DFT results

YZr2Se4 in P2/m by PBEsol => volume 24 Å³/atom